Computed values

At the r²SCAN + T-matrix and Boltzmann transport level, a Zn interstitial defect in germanium (BTE-RTA at 300 K, neutral defect density of 1e20 cm^-3) (remark: this method missed its lab check; sensitive to a small gap between the defect's levels) shows a phonon frequency (below which 50% of the heat is carried) of 0.98 THz and a phonon mean free path (below which 50% of the heat is carried) of 810 nm.

At the HSE06 (partly with r²SCAN force constants) + T-matrix and Boltzmann transport level, H at a substitutional site in cubic diamond (carbon) (q = -1, spin moment 2 μB, H relaxed off-site, defect density 1e20 cm⁻³, T = 300 K, RTA without phonon-carrier scattering) (remark: the same calculation in r2SCAN missed its lab check on dopants that give free carriers; leaves out scattering by the defect's spin or reorientation; from a small supercell, whose images affect the defect strongly) shows a phonon frequency (below which 50% of the heat is carried) of 6.2 THz and a phonon mean free path (below which 50% of the heat is carried) of 1400 nm.

According to r²SCAN + T-matrix and Boltzmann transport, a H atom occupying an O lattice site in magnesium oxide (+1 charge state, 1 × 10²⁰ defects per cm³, at 300 K within the relaxation time approximation, excluding scattering by free carriers) (remark: this method missed its lab check on dopants that give free carriers; the defect's scattering is probably a little low) has a phonon frequency (below which 50% of the heat is carried) of 6.2 THz and a phonon mean free path (below which 50% of the heat is carried) of 39 nm.

According to r²SCAN + T-matrix and Boltzmann transport, a Pb atom occupying a C lattice site in 3C-silicon carbide (space group F-43m) (BTE-RTA at 300 K, neutral defect density of 1e20 cm^-3) (remark: this method missed its lab check) has a phonon frequency (below which 50% of the heat is carried) of 5.8 THz and a phonon mean free path (below which 50% of the heat is carried) of 110 nm.

According to r²SCAN + T-matrix and Boltzmann transport, Pd on Si's site in zinc-blende GeSi (space group F-43m) (ordered model, neutral, 1e20 defects/cm³, 300 K, relaxation-time approximation) (remark: this method missed its lab check; may not be converged in the phonon mesh; rough, as its electronic state depends on the k-points; the real, disordered material conducts heat much less well; rough, as an atom is too loosely held to be harmonic) has a phonon frequency (below which 50% of the heat is carried) of 3.4 THz and a phonon mean free path (below which 50% of the heat is carried) of 29 nm.

At the PBEsol (partly with r²SCAN force constants) + T-matrix and Boltzmann transport level, As on N's site in beta-Si3N4 (space group P63/m) (6h N site, charge +2, As relaxed off the site, like an interstitial beside a vacancy, no free-carrier scattering, 1e20 defects/cm³, 300 K, relaxation-time approximation) (remark: the same calculation in r2SCAN missed its lab check on dopants that give free carriers; the defect's scattering is probably a little low; this method makes the pure crystal's conductivity far too high) shows a phonon frequency (below which 50% of the heat is carried) of 4.0 THz and a phonon mean free path (below which 50% of the heat is carried) of 55 nm.

According to HSE06 (partly with r²SCAN force constants) + T-matrix and Boltzmann transport, a Rh atom occupying an Al lattice site in α-alumina (space group R-3c) (BTE-RTA at 300 K, neutral defect density of 1e20 cm^-3) (remark: the same calculation in r2SCAN missed its lab check) has a phonon frequency (below which 50% of the heat is carried) of 4.3 THz and a phonon mean free path (below which 50% of the heat is carried) of 46 nm.

According to r²SCAN + T-matrix and Boltzmann transport, a vanadium atom occupying a Zn lattice site in zinc oxide (+3 charge state, 1 × 10²⁰ defects per cm³, at 300 K within the relaxation time approximation, excluding scattering by free carriers) (remark: this method missed its lab check on dopants that give free carriers; the defect's scattering is probably a little low) has a phonon frequency (below which 50% of the heat is carried) of 1.6 THz and a phonon mean free path (below which 50% of the heat is carried) of 140 nm.

According to r²SCAN + T-matrix and Boltzmann transport, Er on Si's site in diamond cubic Si (space group Fd-3m) (charge -1, Er relaxed off the site, no free-carrier scattering, 1e20 defects/cm³, 300 K, relaxation-time approximation) (remark: this method missed its lab check on dopants that give free carriers; rough, as an atom is too loosely held to be harmonic) has a phonon frequency (below which 50% of the heat is carried) of 4.3 THz and a phonon mean free path (below which 50% of the heat is carried) of 37 nm.

According to PBEsol (partly with r²SCAN force constants) + T-matrix and Boltzmann transport, a Si atom occupying a P lattice site in zinc-blende boron phosphide (space group F-43m) (-1 charge state, 1 × 10²⁰ defects per cm³, at 300 K within the relaxation time approximation, excluding scattering by free carriers) (remark: the same calculation in r2SCAN missed its lab check on dopants that give free carriers; the change in the bonds probably reaches beyond the atoms calculated) has a phonon frequency (below which 50% of the heat is carried) of 5.2 THz and a phonon mean free path (below which 50% of the heat is carried) of 700 nm.

At the HSE06 (partly with r²SCAN force constants) + T-matrix and Boltzmann transport level, a K atom occupying a Ga lattice site in gallium nitride (-2 charge state, 1 × 10²⁰ defects per cm³, at 300 K within the relaxation time approximation, excluding scattering by free carriers) (remark: the same calculation in r2SCAN missed its lab check on dopants that give free carriers; the defect's scattering is probably a little low) shows a phonon frequency (below which 50% of the heat is carried) of 2.0 THz and a phonon mean free path (below which 50% of the heat is carried) of 660 nm.

At the HSE06 (partly with r²SCAN force constants) + T-matrix and Boltzmann transport level, Ge on Ga's site in ZnInGaO4 (space group R3m) (ordered model, charge +1, no free-carrier scattering, 1e20 defects/cm³, 300 K, relaxation-time approximation) (remark: the same calculation in r2SCAN missed its lab check on dopants that give free carriers; the defect's scattering is probably a little low; the real, disordered material conducts heat much less well) shows a phonon frequency (below which 50% of the heat is carried) of 1.8 THz and a phonon mean free path (below which 50% of the heat is carried) of 180 nm.

At the HSE06 (partly with r²SCAN force constants) + T-matrix and Boltzmann transport level, Si on Ga's site in zinc-blende GaSb (space group F-43m) (charge +1, no free-carrier scattering, 1e20 defects/cm³, 300 K, relaxation-time approximation) (remark: the same calculation in r2SCAN missed its lab check on dopants that give free carriers; the defect's scattering is probably a little low) shows a phonon frequency (below which 50% of the heat is carried) of 1.2 THz and a phonon mean free path (below which 50% of the heat is carried) of 680 nm.

According to r²SCAN + T-matrix and Boltzmann transport, H on O's site in wurtzite BeO (space group P63mc) (charge -1, H relaxed off the site, like an interstitial beside a vacancy, no free-carrier scattering, 1e20 defects/cm³, 300 K, relaxation-time approximation) (remark: this method missed its lab check on dopants that give free carriers; the defect's scattering is probably a little low) has a phonon frequency (below which 50% of the heat is carried) of 7.6 THz and a phonon mean free path (below which 50% of the heat is carried) of 40 nm.

At the PBEsol (partly with r²SCAN force constants) + T-matrix and Boltzmann transport level, a Ge atom occupying an As lattice site in aluminum arsenide (-1 charge state, 1 × 10²⁰ defects per cm³, at 300 K within the relaxation time approximation, excluding scattering by free carriers) (remark: the same calculation in r2SCAN missed its lab check on dopants that give free carriers; the defect's scattering is probably a little low; the change in the bonds probably reaches beyond the atoms calculated) shows a phonon frequency (below which 50% of the heat is carried) of 1.9 THz and a phonon mean free path (below which 50% of the heat is carried) of 380 nm.

According to PBEsol (partly with r²SCAN force constants) + T-matrix and Boltzmann transport, a Si atom occupying a Hf lattice site in baddeleyite-type hafnium oxide (-2 charge state, 1 × 10²⁰ defects per cm³, at 300 K within the relaxation time approximation, excluding scattering by free carriers) (remark: the same calculation in r2SCAN missed its lab check on dopants that give free carriers; the defect's scattering is probably a little low; the host's anharmonic force constants fit less well than usual) has a phonon frequency (below which 50% of the heat is carried) of 2.1 THz and a phonon mean free path (below which 50% of the heat is carried) of 38 nm.

At the HSE06 (partly with r²SCAN force constants) + T-matrix and Boltzmann transport level, Ni on Ga's site in beta-Ga2O3 (space group C2/m) (octahedral Ga site, charge -1, 2 unpaired electrons, no free-carrier scattering, 1e20 defects/cm³, 300 K, relaxation-time approximation) (remark: the same calculation in r2SCAN missed its lab check on dopants that give free carriers; the defect's scattering is probably a little low; leaves out scattering by the defect's spin or reorientation) shows a phonon frequency (below which 50% of the heat is carried) of 2.2 THz and a phonon mean free path (below which 50% of the heat is carried) of 76 nm.

According to r²SCAN + T-matrix and Boltzmann transport, a Bi atom occupying an Al lattice site in aluminum nitride (BTE-RTA at 300 K, neutral defect density of 1e20 cm^-3) (remark: this method missed its lab check) has a phonon frequency (below which 50% of the heat is carried) of 7.1 THz and a phonon mean free path (below which 50% of the heat is carried) of 47 nm.

According to PBEsol (partly with r²SCAN force constants) + T-matrix and Boltzmann transport, a Sr atom occupying an In lattice site in cubic indium oxide (In position of site symmetry S6, defect charge -1, defect density 1E20/cm³, 300 K, BTE-RTA, electron-phonon scattering not included) (remark: the same calculation in r2SCAN missed its lab check on dopants that give free carriers; the defect's scattering is probably a little low) has a phonon frequency (below which 50% of the heat is carried) of 1.4 THz and a phonon mean free path (below which 50% of the heat is carried) of 130 nm.

At the r²SCAN + T-matrix and Boltzmann transport level, a S atom occupying a N lattice site in zinc-blende boron nitride (+1 charge state, 1 × 10²⁰ defects per cm³, at 300 K within the relaxation time approximation, excluding scattering by free carriers) (remark: this method missed its lab check on dopants that give free carriers; the defect's scattering is probably a little low) shows a phonon frequency (below which 50% of the heat is carried) of 7.8 THz and a phonon mean free path (below which 50% of the heat is carried) of 380 nm.

At the r²SCAN + T-matrix and Boltzmann transport level, H on Sb's site in AlSb (space group F-43m) (charge -2, H relaxed off the site, like an interstitial beside a vacancy, no free-carrier scattering, 1e20 defects/cm³, 300 K, relaxation-time approximation) (remark: this method missed its lab check on dopants that give free carriers; the defect's scattering is probably a little low; rough, as an atom is too loosely held to be harmonic) shows a phonon frequency (below which 50% of the heat is carried) of 1.9 THz and a phonon mean free path (below which 50% of the heat is carried) of 19 nm.

At the HSE06 (partly with r²SCAN force constants) + T-matrix and Boltzmann transport level, a Ti atom occupying a Ga lattice site in gallium arsenide (+1 charge state, 1 × 10²⁰ defects per cm³, at 300 K within the relaxation time approximation, excluding scattering by free carriers) (remark: the same calculation in r2SCAN missed its lab check on dopants that give free carriers; the defect's scattering is probably a little low; from a small supercell, whose images affect the defect strongly) shows a phonon frequency (below which 50% of the heat is carried) of 1.6 THz and a phonon mean free path (below which 50% of the heat is carried) of 160 nm.